Computed values

H₃O⁺-mediated Si–C bond hydrolysis in Si(OH)₃–CH₃ (low-k SiCOH cluster model) in aqueous solution, 3 more waters included explicitly, 1 mol dm⁻³ etchant, proceeds dissociatively by ωB97M-V/SMD//B3LYP-D4 (remark: this method missed its lab check; the change with temperature is unreliable; probably too high, as the hydronium must stay beside the bond) -> activation free energy at 80 °C (largest rise from the reactants or any earlier minimum) 188.1 kJ/mol, log10 of the per-bond transition state theory rate in s⁻¹ at 80 °C in 1 M etchant -15.0, activation free energy at 160 °C (largest rise from the reactants or any earlier minimum) 204.0 kJ/mol, log10 of the per-bond transition state theory rate in s⁻¹ at 160 °C in 1 M etchant -11.6
aqueous cleavage of the Si-H bond of Si(OSiH3)3-H (a cluster model of silicon's native oxide) by water (helped by HF), with 3 extra explicit water molecules and 1 M etchant, via an associative route by ωB97M-V/SMD//B3LYP-D4 (remark: this method missed its lab check; the change with temperature is unreliable) -> activation free energy at 80 °C (largest rise from the reactants or any earlier minimum) 126.9 kJ/mol, log10 of the per-bond transition state theory rate in s⁻¹ at 80 °C in 1 M etchant -5.9
aqueous reaction in which the HO₂⁻ anion oxidizes the gallium–arsenic bond of the GaAs model cluster Ga(OH)₂(H₂O)-AsH₂, 3 additional explicit water molecules, 1 M etchant, stepwise oxidation by ωB97M-V/SMD//B3LYP-D4 (remark: this method missed its lab check; the change with temperature is unreliable; leaves out a competing branch in which the oxidant splits; B3LYP-D4 and ωB97M-V disagree, so the saddle may be misplaced; probably too high, as this functional overestimates saddles with a long O-O bond; the metal has fewer neighbors than in many solids, so may react far more easily than its film; the metal may hold too few waters; ωB97M-V's barriers on metals are below measured ones) -> activation free energy at 80 °C (largest rise from the reactants or any earlier minimum) 100.5 kJ/mol, log10 of the per-bond transition state theory rate in s⁻¹ at 80 °C in 1 M etchant -2.0
aqueous cleavage of the Si-O bond of Si(CH2NH2)(OH)2-OSiH3 (a cluster model of a low-k film or a silane's monolayer) by OH⁻, with 3 extra explicit water molecules and 1 M etchant, via an associative route by ωB97M-V/SMD//B3LYP-D4 (remark: this method missed its lab check; the change with temperature is unreliable) -> activation free energy at 80 °C (largest rise from the reactants or any earlier minimum) 61.8 kJ/mol, log10 of the per-bond transition state theory rate in s⁻¹ at 80 °C in 1 M etchant 3.7
the aqueous cleavage of the Si-O bond of Si(OSiH3)2F-OSiH3 (a cluster model of SiO2) by H2F3⁻, 3 further explicit waters, etchant at 1 mol/L, associative path by ωB97M-V/SMD//B3LYP-D4 (remark: this method missed its lab check; the change with temperature is unreliable) -> activation free energy at 80 °C (largest rise from the reactants or any earlier minimum) 57.2 kJ/mol, log10 of the per-bond transition state theory rate in s⁻¹ at 80 °C in 1 M etchant 4.4
aqueous oxidation of the Si-H bond of Si(OSiH3)(SiH3)(OH)-H (a cluster model of silicon with oxygen) by H2O2, 3 additional explicit water molecules, 1 M etchant, stepwise oxidation by ωB97M-V/SMD//B3LYP-D4 (remark: this method missed its lab check; the change with temperature is unreliable) -> activation free energy at 80 °C (largest rise from the reactants or any earlier minimum) 131.0 kJ/mol, log10 of the per-bond transition state theory rate in s⁻¹ at 80 °C in 1 M etchant -6.5
cleavage of the Ga–P bond by aqueous HF₂⁻ in the Ga(OH)₂(H₂O)-PH₂ cluster model of GaP, extra explicit waters: 3, etchant: 1 M, path: new group binds to the metal first by ωB97M-V/SMD//B3LYP-D4 (remark: this method missed its lab check; the change with temperature is unreliable; the metal has fewer neighbors than in many solids, so may react far more easily than its film; the metal may hold too few waters; ωB97M-V's barriers on metals are below measured ones) -> maximum Gibbs energy rise from the reactants or any on- or off-path minimum to a later transition state at 80 °C 80.7 kJ/mol, log10 of the per-bond transition state theory rate in s⁻¹ at 80 °C in 1 M etchant 0.9
the aqueous cleavage of the Si-O bond of Si(OH)2F-OSi(OH)3 (a cluster model of SiO2) by NH3, 3 further explicit waters, etchant at 1 mol/L, associative path by ωB97M-V/SMD//B3LYP-D4 (remark: this method missed its lab check; the change with temperature is unreliable) -> activation free energy at 80 °C (largest rise from the reactants or any earlier minimum) 99.4 kJ/mol, log10 of the per-bond transition state theory rate in s⁻¹ at 80 °C in 1 M etchant -1.8
aqueous cleavage of the Si-O bond of Si(OH)-O at a corner of the cube Si8O12, whose other corners bear H (a cluster model of SiO2) by HF, with 3 extra explicit water molecules and 1 M etchant, via an associative route by ωB97M-V/SMD//B3LYP-D4 (remark: this method missed its lab check; the change with temperature is unreliable) -> activation free energy at 80 °C (largest rise from the reactants or any earlier minimum) 70.3 kJ/mol, log10 of the per-bond transition state theory rate in s⁻¹ at 80 °C in 1 M etchant 2.5
Ge(GeH₃)₃-H oxidation at the Ge-H bond (Ge cluster model, oxidant: H₂O₂, solvent: water), one-step oxidation, [etchant] = 1 M, 3 extra explicit H2O by ωB97M-V/SMD//B3LYP-D4 (remark: this method missed its lab check; the change with temperature is unreliable; B3LYP-D4 and ωB97M-V disagree, so the saddle may be misplaced; probably too high, as this functional overestimates saddles with a long O-O bond; ωB97M-V's barriers for Ge and SiGe are far above those from measured etch rates) -> activation free energy at 80 °C (largest rise from the reactants or any earlier minimum) 161.6 kJ/mol, log10 of the per-bond transition state theory rate in s⁻¹ at 80 °C in 1 M etchant -11.0
H₃PO₄ attack on a Si(CH₃)(NH₂)₂-NHSiH₃ cluster representing SiCN with Si–N bond rupture in aqueous medium, with 3 extra explicit water molecules and 1 M etchant, via an associative route by ωB97M-V/SMD//B3LYP-D4 (remark: this method missed its lab check; the change with temperature is unreliable; probably overstates the barrier, as another protonated group would leave first; ωB97M-V's Si-N barriers are far below those from measured etch rates) -> activation free energy at 80 °C (largest rise from the reactants or any earlier minimum) 64.0 kJ/mol, log10 of the per-bond transition state theory rate in s⁻¹ at 80 °C in 1 M etchant 3.4, activation free energy at 160 °C (largest rise from the reactants or any earlier minimum) 66.2 kJ/mol, log10 of the per-bond transition state theory rate in s⁻¹ at 160 °C in 1 M etchant 5.0
aqueous cleavage of the Si-O bond of Si(OSi(OH)3)2(OH)-OSi(OH)3 (a cluster model of SiO2) by OH⁻, with 3 extra explicit water molecules and 1 M etchant, via an associative route by ωB97M-V/SMD//B3LYP-D4 (remark: this method missed its lab check; the change with temperature is unreliable) -> activation free energy at 80 °C (largest rise from the reactants or any earlier minimum) 63.8 kJ/mol, log10 of the per-bond transition state theory rate in s⁻¹ at 80 °C in 1 M etchant 3.4
aqueous cleavage of the Si-O bond of C6H18O3Si3 (SMILES C[Si]1(C)O[Si](C)(C)[O:2][Si:1](C)(C)O1, between its mapped atoms) by acid hydrolysis with H3O⁺, with 3 extra explicit water molecules and 1 M etchant, via an associative route by ωB97M-V/SMD//B3LYP-D4 (remark: this method missed its lab check; the change with temperature is unreliable; probably too high, as the hydronium must stay beside the bond) -> activation free energy at 80 °C (largest rise from the reactants or any earlier minimum) 101.1 kJ/mol, log10 of the per-bond transition state theory rate in s⁻¹ at 80 °C in 1 M etchant -2.1, activation free energy at 160 °C (largest rise from the reactants or any earlier minimum) 116.1 kJ/mol, log10 of the per-bond transition state theory rate in s⁻¹ at 160 °C in 1 M etchant -1.0
Si–N bond-breaking reaction between HF₂⁻ and a cluster mimicking silicon nitride (Si(NH₂)F₂-N(SiH₃)₂) under aqueous conditions, with 3 extra explicit water molecules and 1 M etchant, via an associative route by ωB97M-V/SMD//B3LYP-D4 (remark: this method missed its lab check; the change with temperature is unreliable; probably overstates the barrier, as another protonated group would leave first; ωB97M-V's Si-N barriers are far below those from measured etch rates) -> maximum Gibbs energy rise from the reactants or any on- or off-path minimum to a later transition state at 80 °C 71.8 kJ/mol, log10 of the per-bond transition state theory rate in s⁻¹ at 80 °C in 1 M etchant 2.2
F⁻-mediated splitting of Si(GeH₃)₂F-GeH₃ (SiGe model cluster) at its Si–Ge bond under aqueous conditions, with 3 extra explicit water molecules and 1 M etchant, via an associative route by ωB97M-V/SMD//B3LYP-D4 (remark: this method missed its lab check; the change with temperature is unreliable; ωB97M-V's barriers for Ge and SiGe are far above those from measured etch rates) -> activation free energy at 80 °C (largest rise from the reactants or any earlier minimum) 62.8 kJ/mol, log10 of the per-bond transition state theory rate in s⁻¹ at 80 °C in 1 M etchant 3.6
Si–N bond-breaking reaction between HF₂⁻ and a cluster mimicking silicon nitride (Si(NH₂)(OH)₂-NHSiH₃) under aqueous conditions, with 3 extra explicit water molecules and 1 M etchant, via an associative route by ωB97M-V/SMD//B3LYP-D4 (remark: this method missed its lab check; the change with temperature is unreliable; probably overstates the barrier, as another protonated group would leave first; ωB97M-V's Si-N barriers are far below those from measured etch rates) -> activation free energy at 80 °C (largest rise from the reactants or any earlier minimum) 62.6 kJ/mol, log10 of the per-bond transition state theory rate in s⁻¹ at 80 °C in 1 M etchant 3.6
Si–O bond cleavage in SiF₃-OSiH₃ (a cluster model of SiO₂) by aqueous F⁻ in the presence of NH₄⁺, associative route in 1 M pre-associated etchant with 3 extra explicit solvent waters by ωB97M-V/SMD//B3LYP-D4 (remark: this method missed its lab check; the change with temperature is unreliable) -> activation free energy at 80 °C (largest rise from the reactants or any earlier minimum) 40.6 kJ/mol, log₁₀(k_TST/s⁻¹) per bond (80 °C, [preassociated etchant] = 1 M) 6.9
F⁻-mediated splitting of Ge(SiH₃)(OH)₂-SiH₃ (SiGe model cluster) at its Ge–Si bond under aqueous conditions, with 3 extra explicit water molecules and 1 M etchant, via an associative route by ωB97M-V/SMD//B3LYP-D4 (remark: this method missed its lab check; the change with temperature is unreliable; ωB97M-V's barriers for Ge and SiGe are far above those from measured etch rates) -> activation free energy at 80 °C (largest rise from the reactants or any earlier minimum) 135.5 kJ/mol, log10 of the per-bond transition state theory rate in s⁻¹ at 80 °C in 1 M etchant -7.2
the aqueous cleavage of the Si-Si bond of SiH2-Si on an edge of a ten-atom cage cut from silicon and capped with H, as on a (100) face (a cluster model of silicon) by OH⁻, 3 further explicit waters, etchant at 1 mol/L, associative path by ωB97M-V/SMD//B3LYP-D4 (remark: this method missed its lab check; the change with temperature is unreliable) -> activation free energy at 80 °C (largest rise from the reactants or any earlier minimum) 61.4 kJ/mol, log10 of the per-bond transition state theory rate in s⁻¹ at 80 °C in 1 M etchant 3.8
aqueous cleavage of the Si-O bond of SiF2-O in the ring SiF2O(SiH2O) (a cluster model of strained SiO2) by F⁻, with 3 extra explicit water molecules and 1 M etchant, via an associative route by ωB97M-V/SMD//B3LYP-D4 (remark: this method missed its lab check; the change with temperature is unreliable; rough, as its top isn't a saddle) -> activation free energy at 80 °C (largest rise from the reactants or any earlier minimum) 48.7 kJ/mol, log10 of the per-bond transition state theory rate in s⁻¹ at 80 °C in 1 M etchant 5.7
cleavage of the Si–O bond by aqueous H₂PO₄⁻ in the Si(OH)₂F-OSi(OH)₃ cluster model of SiO₂, with 3 extra explicit water molecules and 1 M etchant, via an associative route by ωB97M-V/SMD//B3LYP-D4 (remark: this method missed its lab check; the change with temperature is unreliable) -> activation free energy at 80 °C (largest rise from the reactants or any earlier minimum) 50.6 kJ/mol, log10 of the per-bond transition state theory rate in s⁻¹ at 80 °C in 1 M etchant 5.4, activation free energy at 160 °C (largest rise from the reactants or any earlier minimum) 63.5 kJ/mol, log10 of the per-bond transition state theory rate in s⁻¹ at 160 °C in 1 M etchant 5.3
the aqueous cleavage of the Si-N bond of SiH(OH)2-NHSiH3 (a cluster model of silicon nitride) by F⁻, 3 further explicit waters, etchant at 1 mol/L, associative path by ωB97M-V/SMD//B3LYP-D4 (remark: this method missed its lab check; the change with temperature is unreliable; ωB97M-V's Si-N barriers are far below those from measured etch rates) -> activation free energy at 80 °C (largest rise from the reactants or any earlier minimum) 76.9 kJ/mol, log10 of the per-bond transition state theory rate in s⁻¹ at 80 °C in 1 M etchant 1.5
aqueous reaction Si(NHSiH₃)₂F-NHSiH₃ + F⁻ (Si–N cleavage, SiN_x cluster model), with 3 extra explicit water molecules and 1 M etchant, via an associative route by ωB97M-V/SMD//B3LYP-D4 (remark: this method missed its lab check; the change with temperature is unreliable; ωB97M-V's Si-N barriers are far below those from measured etch rates) -> activation free energy at 80 °C (largest rise from the reactants or any earlier minimum) 88.7 kJ/mol, log10 of the per-bond transition state theory rate in s⁻¹ at 80 °C in 1 M etchant -0.3
H₃O⁺-assisted hydrolysis of Sn(OH)₃–OSn(OH)₃ (a cluster mimicking SnO₂) at the Sn–O bond in water, microsolvated by 2 additional H2O, c(etchant) = 1 mol/L, bond hydrolysis by ωB97M-V/SMD//B3LYP-D4 (remark: this method missed its lab check; the change with temperature is unreliable; the metal has fewer neighbors than in many solids, so may react far more easily than its film; the metal may hold too few waters; ωB97M-V's barriers on metals are below measured ones; forms with a further bridge, which can be much lower, were left out) -> activation free energy at 80 °C (largest rise from the reactants or any earlier minimum) 56.2 kJ/mol, log10 of the per-bond transition state theory rate in s⁻¹ at 80 °C in 1 M etchant 4.6, activation free energy at 160 °C (largest rise from the reactants or any earlier minimum) 58.1 kJ/mol, log10 of the per-bond transition state theory rate in s⁻¹ at 160 °C in 1 M etchant 6.0